reactant complex of the gas-phase reaction MoO2(acac)2 + SiH(NH2)3 → MoH(O)2(acac) + Si(NH2)3(OC(CH3)(CHC(O)(CH3))), singlet; second reactant: a molecular model of a hydride on nitride; surface modeled: silicon nitride; acac: acetylacetonate; ωB97X-D3(BJ); scissile Mo–O bond distance: 2.00 angstrom; Mayer bond order for the molybdenum–oxygen bond that undergoes cleavage in the reaction: 1.02; scissile Si–H bond distance: 1.50 angstrom; Mayer bond order for the silicon–hydrogen bond that undergoes cleavage in the reaction: 0.95; d(Mo–H) for the bond formed by the reaction: 6.15 angstrom; Mayer bond order for the molybdenum–hydrogen bond established in the course of the reaction: 0.00
the gas-phase reaction MoH2Cp2 + Si(OCH3)(OSiH3)3 → MoH(OSi(OSiH3)3)Cp2 + CH4, second reactant: a molecular model of a methoxy group; surface modeled: silica; ωB97X-D3(BJ); interatomic distance R(Mo-O) of the newly created bond in the first product: 2.07 angstrom; MBO of the newly formed Mo–O bond in product 1: 0.58; Hirshfeld charge q(Mo) in the first product: 0.51 e; length of the new carbon–hydrogen bond in the second reaction product: 1.10 angstrom; Mayer bond index for the C-H bond formed in the second product: 1.00; Hirshfeld charge on C in the second product: -0.17 e
gas-phase conversion of MoOCl₃ to MoO(OOH)Cl₂ via protonolysis by H₂O₂ with release of HCl; ωB97X-D3(BJ); interatomic distance R(Mo-O) of the newly created bond in the first product: 1.95 angstrom; MBO of the newly formed Mo–O bond in product 1: 1.16; Hirshfeld charge q(Mo) in the first product: 0.77 e; length of the new hydrogen–chlorine bond in the second reaction product: 1.28 angstrom; Mayer bond index for the H-Cl bond formed in the second product: 0.99
MoCl₅ + CH₃C(O)OH → Mo(CH₃C(O)O)Cl₄ + HCl (protonolysis, gas phase); ωB97X-V; interatomic distance R(Mo-O) of the newly created bond in the first product: 2.09 angstrom; MBO of the newly formed Mo–O bond in product 1: 1.25; Hirshfeld charge q(Mo) in the first product: 0.71 e